Calculations on a H interstitial defect in titanium aluminum carbide Ti2AlC (space group No. 194) (1 bar H2 atmosphere, in the absence of compound formation) with PBEsol on rescaled r2SCAN geometries (remark: not checked against measurements; beyond the dilute limit, so only a formal value) yield a log10 of the equilibrium concentration of dissolved H in atoms per host atom at 100 °C of 1.7, a log10 of the equilibrium concentration of dissolved H in atoms per host atom at 400 °C of -0.6 and a log10 of the equilibrium concentration of dissolved H in atoms per host atom at 800 °C of -1.6.